DFT results

Compound, Space group, System, Functional, Remark, Result, experimental value
Sr₂AlBiO₆, No. 123, -, SCAN, doubtful, density of states N(E) averaged over approximately E_F ± 0.2 eV 0.047 states/eV per atom, -
Hf₄CSb₄, No. 139, -, PBE+rVV10L, -, density of states N(E) averaged over approximately E_F ± 0.2 eV 0.884 states/eV per atom, -
ordered Mo₀.₅W₀.₅Se₃, No. 99, -, AM05, doubtful, density of states N(E) averaged over approximately E_F ± 0.2 eV 0.329 states/eV per atom, -
Mg2HgZnO4, P4mm, -, r2SCAN meta-GGA, doubtful, density of states N(E) averaged over approximately E_F ± 0.2 eV 0.027 states/eV per atom, -
HfZrTaS₆, -, "nanosheet, isotropic in-plane strain of +1.5%", GGA-PBE, -, density of states N(E) averaged over approximately E_F ± 0.2 eV 0.363 states/eV per atom; energy difference ΔE with respect to the unstrained lattice 4.737 meV atom⁻¹; mean normal membrane stress (tension positive) 1.381 N/m, -
Hf₂CoPt₃Si₄, No. 21, -, r2SCAN+rVV10, -, density of states N(E) averaged over approximately E_F ± 0.2 eV 0.435 states/eV per atom; spin polarisation near the Fermi level 12.08 %; maximum spin magnetic moment on a single atom 1.144 μ_B, -
CoSb2Te4, -, sheet, GGA-PBE, doubtful, density of states N(E) averaged over approximately E_F ± 0.2 eV 0.439 states/eV per atom, -
TaSnS₄, -, nanosheet, r2SCAN meta-GGA, -, density of states N(E) averaged over approximately E_F ± 0.2 eV 0.418 states/eV per atom, -
Ti₄MoAl₃, No. 8, ε_biax = -3% in the (100) plane, GGA-PBE, "doubtful: the average over energy may be far from the value at the Fermi level itself, and can even change the other way", density of states N(E) averaged over approximately E_F ± 0.2 eV 0.864 states/eV per atom, -
RuWO₅, No. 107, shear strain of +2.25% between the [100] and [001] directions, GGA-PBE, -, density of states N(E) averaged over approximately E_F ± 0.2 eV 0.718 states/eV per atom; maximum spin magnetic moment on a single atom 0.001 μ_B, -
W₃Ag, No. 10, -1% uniaxial strain parallel to [010], GGA-PBE, -, density of states N(E) averaged over approximately E_F ± 0.2 eV 0.645 states/eV per atom; energy difference ΔE with respect to the unstrained lattice 0.587 meV atom⁻¹; longitudinal stress in uniaxial tension (+) or compression (−) -1.182 GPa, -
TaSiC₂, No. 186, ε_biax = +1.2% in the (0001) plane, GGA-PBEsol, -, density of states N(E) averaged over approximately E_F ± 0.2 eV 0.338 states/eV per atom; energy difference ΔE with respect to the unstrained lattice 4.176 meV atom⁻¹; mean in-plane stress σ_∥ (positive = tensile) 4.900 GPa, -
rhodium germanide, No. 221, -, SCAN, -, density of states N(E) averaged over approximately E_F ± 0.2 eV 1.055 states/eV per atom; Fermi velocity averaged over the Fermi surface 3.790 10⁵ m/s, -
Ni₃Al₄, No. 166, shear strain of +4.5% between the [0001] and [11̄00] directions, GGA-PBEsol, -, density of states N(E) averaged over approximately E_F ± 0.2 eV 0.566 states/eV per atom; energy difference ΔE with respect to the unstrained lattice 5.189 meV atom⁻¹; stress in shear 2.920 GPa, -
ordered NiP₀.₅As₀.₅, No. 187, "(0001) plane strained biaxially by +3%, remaining dimensions unchanged", GGA-PBEsol, -, density of states N(E) averaged over approximately E_F ± 0.2 eV 0.604 states/eV per atom; energy difference ΔE with respect to the unstrained lattice 25.88 meV atom⁻¹; mean in-plane stress σ_∥ (positive = tensile) 9.912 GPa, -
Be3Ga, P-6m2, -, GGA-PBE, -, density of states N(E) averaged over approximately E_F ± 0.2 eV 0.203 states/eV per atom, -
Ta₂Si₃C₃Sn₂, No. 160, -, rev-vdW-DF2, -, density of states N(E) averaged over approximately E_F ± 0.2 eV 0.646 states/eV per atom, -
ordered Sn₀.₂₅Ge₀.₇₅, No. 160, -, GGA-PBEsol, -, density of states N(E) averaged over approximately E_F ± 0.2 eV 0.069 states/eV per atom, -
RuBr3, P63/mcm, "+2.4% biaxial strain in the (0001) plane, other dimensions held", r2SCAN+D3(BJ), -, density of states N(E) averaged over approximately E_F ± 0.2 eV 0.718 states/eV per atom; energy difference ΔE with respect to the unstrained lattice 2.351 meV atom⁻¹; mean in-plane stress σ_∥ (positive = tensile) 0.654 GPa, -
Ti3Hf2C2N3, Imm2, "+2% biaxial strain in the (001) plane, other dimensions held", GGA-PBE, -, density of states N(E) averaged over approximately E_F ± 0.2 eV 0.356 states/eV per atom; energy difference ΔE with respect to the unstrained lattice 15.73 meV atom⁻¹; mean in-plane stress σ_∥ (positive = tensile) 11.52 GPa, -
half-Heusler IrMnSb, No. 216, -, GGA-PBE, -, density of states N(E) averaged over approximately E_F ± 0.2 eV 0.425 states/eV per atom; Fermi velocity averaged over the Fermi surface 4.350 10⁵ m/s; spin polarisation near the Fermi level 70.58 %; maximum spin magnetic moment on a single atom 3.145 μ_B, -
Nb₂W₂Mo, No. 8, ε_biax = +3% in the (001) plane, r2SCAN meta-GGA, -, density of states N(E) averaged over approximately E_F ± 0.2 eV 0.522 states/eV per atom; energy difference ΔE with respect to the unstrained lattice 31.39 meV atom⁻¹; mean in-plane stress σ_∥ (positive = tensile) 10.31 GPa, -
ordered W₀.₅Mo₀.₅, No. 35, -, LDA (VWN), -, density of states N(E) averaged over approximately E_F ± 0.2 eV 0.531 states/eV per atom, -
Pd₂Ni₂GeSi₃, No. 6, -, GGA-PBEsol, -, density of states N(E) averaged over approximately E_F ± 0.2 eV 0.299 states/eV per atom, -
GaBNAs, P3m1, at 0.5 GPa, rev-vdW-DF2, -, density of states N(E) averaged over approximately E_F ± 0.2 eV 0.216 states/eV per atom, -
ZrCoNiSi₂, No. 119, -, GGA-PBEsol, -, density of states N(E) averaged over approximately E_F ± 0.2 eV 0.706 states/eV per atom; spin polarisation near the Fermi level 9.85 %; maximum spin magnetic moment on a single atom 0.353 μ_B; ħω_p (directional average) 4.522 eV; in-plane Drude plasma frequency 3.829 eV; c-axis Drude plasma frequency 5.658 eV, -
WAlN₂, No. 156, "(0001) plane strained biaxially by +3%, remaining dimensions unchanged", GGA-PBEsol, -, density of states N(E) averaged over approximately E_F ± 0.2 eV 0.735 states/eV per atom; Fermi velocity averaged over the Fermi surface 2.288 10⁵ m/s, -
Mg₂TlAl, No. 216, lattice parameters set to Mg₂TlIn values, GGA-PBE, -, density of states N(E) averaged over approximately E_F ± 0.2 eV 0.425 states/eV per atom, -
TaRuRhCo, No. 47, -, DFT-LDA, -, density of states N(E) averaged over approximately E_F ± 0.2 eV 0.894 states/eV per atom; Fermi velocity averaged over the Fermi surface 3.958 10⁵ m/s, -
CaBAs, No. 12, ε_biax = -3.6% in the (001) plane, DFT-LDA, -, density of states N(E) averaged over approximately E_F ± 0.2 eV 0.659 states/eV per atom, -
BaNi₂AsSb, No. 107, +3% uniaxial strain parallel to [001], GGA-PBEsol, -, density of states N(E) averaged over approximately E_F ± 0.2 eV 0.724 states/eV per atom; energy difference ΔE with respect to the unstrained lattice 1.354 meV atom⁻¹; longitudinal stress in uniaxial tension (+) or compression (−) 0.701 GPa, -
NiAs-type chromium monotelluride, -, ε_biax = +2.4% in the (112̄0) plane, GGA-PBE, -, density of states N(E) averaged over approximately E_F ± 0.2 eV 0.670 states/eV per atom; spin polarisation near the Fermi level 36.80 %; maximum spin magnetic moment on a single atom 3.380 μ_B, "unstrained CrTe (NiAs type, P63/mmc): ordered moment 2.45 μB (for Cr)"